First-principles data

* silicon-I, complex of substitutional S and substitutional Pt (S_Si–Pt_Si), overall spin moment 1 μB when the defect charge is +1, 2 μB when it is 0: HSE06 (remark: the spin is unsure; such energies were too low in their lab check) vertical emission energy for radiative capture of an electron by the defect in charge state +1 0.33 eV, optical ionization energy (vertical) for electron detrapping from charge 0 0.57 eV, vertical emission energy for recombination of a valence band hole with the defect in charge state 0 0.57 eV, vertical optical ionization energy, hole to the valence band, initial charge state +1 0.81 eV
* 4H-SiC (P63mc), C on Si's site next to F on C's site, on the hexagonal site of Si and the quasi-cubic site of C, net spin 1 μB at charge +2 and 0 μB at charge +1: DD-r²SCAN (remark: may be a broken-symmetry spin state; such values missed their lab check) vertical emission energy for radiative capture of an electron by the defect in charge state +2 1.10 eV, optical ionization energy (vertical) for electron detrapping from charge +1 2.25 eV, vertical emission energy for recombination of a valence band hole with the defect in charge state +1 1.25 eV, vertical optical ionization energy, hole to the valence band, initial charge state +2 2.40 eV
* monoclinic hafnia (#14), complex of interstitial N and a Ti-on-Hf substitution (N_i–Ti_Hf), total magnetic moment 0 μB for q = -1 and 1 μB for q = -2, metastable configuration at q = -1: r2SCAN (remark: one charge is never the lowest (negative U); the host also self-traps holes; such energies were too low in their lab check) vertical emission energy for recombination of a valence band hole with the defect in charge state -2 2.72 eV, vertical optical ionization energy, hole to the valence band, initial charge state -1 4.40 eV
* monoclinic ZrO2 (P21/c), C on O's site, on the O site with 3 Zr neighbours at a mean 2.09 Å, net spin 1 μB at charge +3 and 2 μB at charge +2: DD-r²SCAN (remark: it has rearranged away from the named sites; one charge is never the lowest (negative U); the spin is unsure; the host also self-traps holes; such values missed their lab check) vertical emission energy for recombination of a valence band hole with the defect in charge state +2 1.23 eV
* wurtzite gallium nitride, complex of a missing N atom and a Fe-on-Ga substitution (V_N–Fe_Ga), total magnetic moment 5 μB for q = +3 and 4 μB for q = +2, metastable configuration at q = +3: HISS (remark: such values missed their lab check) vertical emission energy for radiative capture of an electron by the defect in charge state +3 3.50 eV, vertical optical ionization energy, hole to the valence band, initial charge state +3 0.56 eV
* β-gallium(III) oxide, complex of a missing O atom and a Zr-on-Ga substitution (V_O–Zr_Ga), 6 O around the Ga site (mean 2.00 Å) and 3 Ga around the O site (mean 1.87 Å), M = 1 μ_B for charge +2, 0 μ_B for charge +1, charge +2 in its metastable form: DD-r²SCAN (remark: one charge is never the lowest (negative U); the pair isn't bound at some charges; such values missed their lab check) vertical emission energy for radiative capture of an electron by the defect in charge state +2 1.66 eV, optical ionization energy (vertical) for electron detrapping from charge +1 4.62 eV